Computed values

| Formula | System | Functional | Remark | Peak cross-section of the O K-edge absorption (1st of 3 peaks) [Mb] | Peak cross-section of the O K-edge absorption (2nd of 3 peaks) [Mb] | Peak cross-section of the O K-edge absorption (3rd of 3 peaks) [Mb] |
|---|---|---|---|---|---|---|
| a-InGaZnO4 cooled at a rate of 270 × 10¹² K/s | O atom (neighbours Ga at 1.84 Å (which has 4 O), Zn at 1.98 Å (4 O), Zn at 2.15 Å (4 O), In at 2.20 Å (5 O)), defect-free, quenched sample 2, 1 eV broadening, energy scale calibrated to ZnO's measured peak | r2SCAN with a full core hole | not checked against measurements; a learned potential made the glass | 1.14 | 0.94 | 0.52 |